Computed values

r2SCAN+rVV10 gives Ba<sub>3</sub>La<sub>4</sub>Te<sub>8</sub> (space group C2/m) a Drude plasma energy ħΩ_p of 2.56 eV, an RMS Fermi velocity of 5.41 ×10⁵ m/s, a ρ<sub>0</sub> × λ of 41.0 ×10⁻¹⁶ Ω m², a minimum plasma frequency of 2.36 eV, a largest principal plasma frequency of 2.73 eV and a product of resistivity and electron mean free path along the most favourable axis of 36.1 ×10⁻¹⁶ Ω m².